DFT results

GFN1-xTB (tight binding) predicts that ZrTi3O8 in P-4m2 has a V/N of 11.0 Å^3/atom.
GGA-PBEsol predicts that Bi3TiAl2O9 in P4/mmm (pressurized to 4 GPa) has a V/N of 10.9 Å^3/atom.